- gas-phase dissociation ScCl2(OiPr) → ScCl(OiPr) + Cl: ωB97M-V//ωB97X-D3(BJ) (remark: not checked against measurements) dissociation energy at 0 K 5.24 eV